w-aluminum nitride, Ge–N complex (Ge_Al–N_i), charge -2, atom: Al with 5 N at 1.85 to 2.03 Å, 2.0 Å from the defect by PBEsol ΔSCF on r²SCAN geometries (remark: such values missed their lab check, which had only other elements) → EB(Al 2p) − EB(Al 2p, perfect crystal) -1.35 eV
α-alumina (R-3c), P-on-O substitution (P_O), charge +1, atom: Al with 5 O at 1.74 to 2.28 Å and 1 P at 2.20 Å, 2.2 Å from the defect by PBEsol ΔSCF on r²SCAN geometries (remark: such values missed their lab check, which had only other elements) → EB(Al 2p) − EB(Al 2p, perfect crystal) 0.13 eV
amorphous SiO2 capped with amorphous Al2O3, Al atom (bonded to 1 H at 1.62 Å and 4 O at 1.74 to 1.94 Å; bonded to the added H; 1.2 Å into the amorphous Al2O3 from the interface) at interstitial H (charge -1; 0.5 Å into the amorphous Al2O3 from the interface) in a stack by HSE06 ΔSCF (remark: atoms' shifts narrowly missed their lab check; one small model of the interface; includes a wider rearrangement of the stack; the frozen core made Al's shifts 12% off in test molecules) → Al 2p binding energy shift relative to the average inside the defect-free amorphous Al2O3 -0.74 eV